* monoclinic ZrO2, Zr-site Tc (TcZr), charge -3, spin 1, about C1 symmetry, nucleus: Zr with 7 O at 2.05 to 2.29 Å, 3.19 Å from the atom with the most spin: HSE06 hybrid DFT (remark: not checked against measurements; this charge is never the stable one; the ground state is unsure) quadrupole coupling eQVzz/h of ⁹¹Zr -26.5 MHz, field-gradient asymmetry η 0.47
* ordered Hf0.5Zr0.5O2 in Pc, No. 7, Zr-site Y neighboring O-site F (YZr–FO), polar orthorhombic phase, Hf and Zr in alternate (001) planes, charge +1, spin 1/2, on the O site with 1 Hf and 2 Zr at a mean 2.11 Å, about C1 symmetry, nucleus: Zr with 7 O at 1.99 to 2.27 Å, 3.11 Å from the atom with the most spin: DD-PBE0 on HSE06 geometries (remark: a lower, rearranged state exists) quadrupole coupling eQVzz/h of ⁹¹Zr 25.0 MHz, net spin on the atom (in its Voronoi cell) -0.006 electrons